Calculated properties

[Boltzmann equation in r²SCAN] La3Ga3Cr2O12 in Ia-3d, temperature: 300: ⟨Γ/ω⟩ (phonon BTE, r2SCAN, 300 K) = 1.19 %
[r²SCAN+U] CoGeNb2O8 in C2/m (remark: without LO-TO splitting): top zone-centre optical mode = 832 1/cm
[r²SCAN+rVV10, for the best-conducting or the mean polarisation] K2In2BiAs in P4mm: photon energy at which the interband ε_2 reaches 1 for the best-conducting or the mean polarization = 0.53 eV
[r2SCAN meta-GGA] SrCu4As3 in P4/mmm, (103) surface: specific surface energy = 0.62 J m⁻²
[r2SCAN meta-GGA] LaPdSi3 (112) in I4mm: specific surface energy = 1.10 J m⁻²
[HSE06+D3] (Se4)(SO3F)2 in P-1: volume per atom = 17.0 Å³ per atom
[DFT (PBEsol)] V3C8O6 in P-31m (remark: the magnetic order is undecided): net spin moment = 0.19 μB/atom
[r2SCAN meta-GGA] CaPr2Ni2 in P-6m2: enthalpy of formation = -0.18 eV atom⁻¹
[Boltzmann equation in r²SCAN] CuBe18BSe16S4 in P-42m, temperature: 300: orientationally averaged κ_lat at room temperature from r2SCAN = 31.8 W/(m·K), lattice contribution to the thermal conductivity along the least conducting axis at room temperature, calculated by solving the BTE with the r²SCAN functional = 20.77 W/(m·K), κ_ph anisotropy ratio (max/min, 300 K, r2SCAN-BTE) = 1.80, ⟨Γ/ω⟩ (phonon BTE, r2SCAN, 300 K) = 0.37 %, off-diagonal fraction κ_OD/κ_L at room temperature (BTE, r2SCAN) = 1.90 %
[HSE06 hybrid DFT] half-Heusler LiInSi: calculated minimum direct band gap = 1.09 eV
[r2SCAN meta-GGA] MnNi2 in I41/amd: calculated band gap E_g = 0.00 eV
[r2SCAN meta-GGA] FeCoBe2 (100) in I4/mmm: specific surface energy = 2.52 J m⁻²
[Boltzmann equation in PET-OMat, on a structure that the potential relaxed and DFT didn't] Mg3NiO4 in Pm-3m, temperature: 300: mean lattice thermal conductivity κ_L at room temperature (BTE, machine learning potential) = 26.88 W/(m·K), lattice thermal conductivity along the most conductive direction at room temperature from the Boltzmann transport equation with a machine-learned potential = 26.88 W/(m·K), lattice contribution to the thermal conductivity at room temperature, minimized over direction (Boltzmann equation, ML interatomic potential) = 26.88 W/(m·K), κ_L anisotropy (max/min) at room temperature from the phonon BTE with an ML potential = 1.00, mean phonon thermal conductivity κ_ph at room temperature for isotopically pure material (Boltzmann transport, machine-learned force field) = 28.08 W/(m·K), average phonon broadening relative to mode frequency at room temperature from the BTE with a machine-learning force field = 1.23 %
[r2SCAN meta-GGA] Si15As11 (101) in P2/m: specific surface energy = 0.19 J m⁻²
[HSE06, without spin-orbit coupling] TiSi39C40 in Pm, wavelength: 355, thickness: 2000, diameter: 80, bias: 5, gap: HSE06, bands: semilocal: calculated energy gap of the photodiode's absorbing layer = 2.35 eV
[r2SCAN meta-GGA] YAg2Zn2GaTe2O12 in I41/acd: net spin moment = 0.00 μB/atom